Computed values

Crystal  Symmetry  Case  Theory  Remark  Result
monoclinic HfO2  P21/c  Mg on Hf's site next to interstitial H, net spin 0 μB at charge +1 and 1 μB at charge 0  HSE06  one charge is never the lowest (negative U); one vibration describes it poorly; the host also self-traps holes; from an extrapolated curve; such barriers missed their lab check, and real ones can be far lower  ΔEb for h⁺ capture (Marcus), initial charge state 0 0.34 eV
the aqueous cleavage of the Sc-O bond of Sc(OH)2(H2O)-OSi(OH)3 (a cluster model of a silicate of Sc) by HF with H3O⁺  -  3 further explicit waters, etchant at 1 mol/L, its parts already together, a path on which the metal first binds the new group  ωB97M-V/C-PCM//B3LYP-D4  this method missed its lab check; includes the metal's uptake of water; the metal may hold too few waters; forms with a further bridge, which can be much lower, were left out  G(reactant complex) − G(separated reactants) at 25 °C -140.7 kJ mol⁻¹; ΔG_TS1 relative to the sum of the isolated reactants (Sc–F bond making, T = 25 °C) -111.6 kJ mol⁻¹; relative free energy ΔG of IM1 at 25 °C (bond still intact, new ligand other than water at the metal centre, separated reactants taken as zero) -179.9 kJ mol⁻¹; Gibbs free energy change from the isolated reactants to the second transition state (involving 2 H transfers) at 25 °C -133.8 kJ mol⁻¹; Gibbs energy of the 2nd intermediate with respect to the infinitely separated reactants at 25 °C (bond retained, new group other than water coordinated to the metal) -145.5 kJ mol⁻¹; free energy of the third transition state (Sc-O bond breaking) with respect to the isolated reactants at 25 °C -128.6 kJ mol⁻¹
AlN(10-10), with one NH2 on each top Al and one H on each top N  -  band of the torsion of CH3 bonded to N (mixed with the skeletal bend at Hf bonded to five N; rock of CH3 bonded to N; one mode per cell) at the reacting site after the step N-H* + Hf(NMe2)4 → N-Hf(NMe2)3* + HNMe2, 0.9 nm² cell  PBEsol  not checked against measurements; the product may have lower forms; less sure, as it couples to atoms that were held  per-cell infrared absorption intensity for light polarized normal to the surface 1.9 km/mol
third intermediate in the aqueous cleavage of the Ge-N bond of GeF3-NHGe(OH)3 (a cluster model of the oxidised surface of a nitride of Ge) by HF with H3O⁺  -  3 further explicit waters, etchant at 1 mol/L, its parts already together, associative path; at this point: adduct  B3LYP-D4/C-PCM  -  germanium–nitrogen separation along the bond to the leaving group 2.036 angstrom; new-bond length d(Ge–O) 1.954 angstrom; angle of the new bond relative to the bond to the leaving group 88 °
hydrogen-assisted abstraction IrF₆* + H* → IrF₅* + HF* on Ir(211) precovered with 5.5 H per nm²  -  1.09 nm² surface supercell  harmonic transition-state theory on RPBE//rev-vdW-DF2  only an estimate, as no saddle converged; may be too fast, as any rise to the separated fragments isn't counted  log10 of the forward rate constant in site⁻¹ s⁻¹ at 200 °C and unit coverages 3.3; log10 of the forward rate constant in site⁻¹ s⁻¹ at 300 °C and unit coverages 5.1; log10 of the forward rate constant in site⁻¹ s⁻¹ at 400 °C and unit coverages 6.4
bare W(110)  -  band of the antisymmetric W-O stretch of O bonded to Mo and three W (one mode per cell) at the reacting site after the step MoO2Cl* → MoO2* + Cl* (earlier: MoO2Cl2 dissociates at its bond to Cl), 1.1 nm² cell  r2SCAN+rVV10  such values missed their lab check in r2SCAN+rVV10; other bonds also changed, which the equation doesn't show; the product may have lower forms  harmonic wavenumber 339 1/cm
ZnO (zinc monoxide)  -  Ru-on-Zn substitution (Ru_Zn), total magnetic moment 1 μB for q = +3 and 0 μB for q = +2  HSE06  such values missed their lab check  emission FWHM at 0 K for electron capture in charge state +3 0.45 eV
vacancy-compensated Zn-doped Hf₀.₅Zr₀.₅O₂ (monoclinic, P21/c) with 3.12% Zn on cation sites and 1.56% vacancies on O sites  -  in-plane cell vectors of the polar phase's (001) plane scaled by -2% biaxial strain, own orientation of lowest energy, one special quasi-random Zr₁₆Hf₁₅ZnO₆₃ cell  HSE06 on r2SCAN+rVV10 geometries  not checked against measurements  energy relative to the polar o-phase (Pca2_1) film -50.3 meV per formula unit
amorphous In-Ga-Zn-O (In:Ga:Zn = 3:1:1)  -  Zn atom (bonded to 4 O; 2.37 Å from the defect) at interstitial H (charge +1; as a hydroxyl; nearest metals Zn at 2.4 Å, Zn at 2.4 Å, In at 2.7 Å, In at 2.9 Å and Ga at 3.0 Å)  LAK on r2SCAN geometries  such values missed their lab check; a learned potential made the glass  ⁶⁷Zn quadrupole coupling C_Q (eQV_zz/h) 7.1 MHz
amorphous In-Ga-Zn oxide (In:Ga:Zn = 2:1:3)  -  In atom (bonded to 5 O; to 6 O without the defect; 2.04 Å from the defect) at an O vacancy (charge 0; the missing O was bonded to 1 In, 1 Ga and 2 Zn; nearest metals Zn at 1.6 Å, Zn at 1.6 Å, In at 2.0 Å, Ga at 2.3 Å and Zn at 3.3 Å)  r2SCAN  such values missed their lab check, which had only other elements; a learned potential made the glass  QCC C_Q for In-115 272 MHz; ηQ 0.63
tetragonal (P42/nmc) HfO2 with Se on 1.56% of the anion sites  -  stress-free, Hf32O63Se cell  r2SCAN+rVV10  this method missed its lab check; the tetragonal cell is distorted, and is tetragonal only on average; the cell is held, and may deform if free  direction-averaged clamped-strain static permittivity 37.2; lowest eigenvalue of the clamped static dielectric tensor 17.4; intermediate principal component of the static permittivity tensor (clamped) 38.5; ε_max^S (static, largest principal value) 55.7
a-In-Ga-O (cation ratio In:Ga = 2:1)  -  O atom (bonded to 4 In at 2.08 to 2.33 Å), defect-free quenched configuration #8  r2SCAN  such values missed their lab check; a learned potential made the glass  ¹⁷O quadrupole coupling constant (C_Q) 3.07 MHz; ηQ 0.22